DFT results

## GeBiInTe4 (space group I-4m2)
rev-vdW-DF2 results
DOS within ~0.2 eV of EF: 0.379 states/eV per atom

## ScSe₂TaTe₂ (space group #156)
DFT (LDA) results
DOS within ~0.2 eV of EF: 0.662 states/eV per atom

## AlBe (space group #187), at 8 GPa
DFT (LDA) results
DOS within ~0.2 eV of EF: 0.389 states/eV per atom
average band velocity magnitude at EF: 11.31 10⁵ m/s

## CoAl (space group P213), on the lattice of CoSi
DFT (PBEsol) results
DOS within ~0.2 eV of EF: 0.621 states/eV per atom

## CHfNW (space group #156)
PW91 results
DOS within ~0.2 eV of EF: 0.365 states/eV per atom
average band velocity magnitude at EF: 3.624 10⁵ m/s

## CuOTeV (space group #129)
DFT (r2SCAN) results
DOS within ~0.2 eV of EF: 0.347 states/eV per atom
degree of spin polarisation around EF: 63.96 %
highest spin magnetic moment among all atomic sites: 2.061 Bohr magnetons

## AsCd₂I (space group #187), at 2 GPa
DFT (LDA) results
DOS within ~0.2 eV of EF: 0.253 states/eV per atom
average band velocity magnitude at EF: 5.182 10⁵ m/s

## vanadium pentasulfide (V₂S₅) (space group #65)
TPSS results
DOS within ~0.2 eV of EF: 0.456 states/eV per atom
degree of spin polarisation around EF: 9.58 %
highest spin magnetic moment among all atomic sites: 0.739 Bohr magnetons

## titanium nitride (TiN)
DFT (PBE) results
DOS within ~0.2 eV of EF: 0.421 states/eV per atom
average band velocity magnitude at EF: 7.090 10⁵ m/s
modulus of rigidity (Hill average): 183.6 GPa
VRH-averaged elastic modulus E: 451.6 GPa
elastic stiffness constant C11: 577.7 GPa
elastic stiffness constant C12: 129.4 GPa
experiment: shear modulus 173 GPa (Brillouin scattering), Young's modulus 440 GPa, C11 625 GPa (cubic), C12 165 GPa (cubic)

## AgBi₂In (space group #71), -2% biaxial strain in the (001) plane
MS2 results
DOS within ~0.2 eV of EF: 0.465 states/eV per atom
average band velocity magnitude at EF: 9.292 10⁵ m/s

## FeHI (space group #194)
DFT (r2SCAN) results
remark: not the ground state
DOS within ~0.2 eV of EF: 1.173 states/eV per atom
degree of spin polarisation around EF: -75.21 %
highest spin magnetic moment among all atomic sites: 3.154 Bohr magnetons

## ordered W₀.₅Mo₀.₅N (space group #156), +0.75% uniaxial strain along [0001]
DFT (PBEsol) results
DOS within ~0.2 eV of EF: 0.645 states/eV per atom
elastic strain energy: 0.930 meV/atom
uniaxial stress (tension positive): 3.516 GPa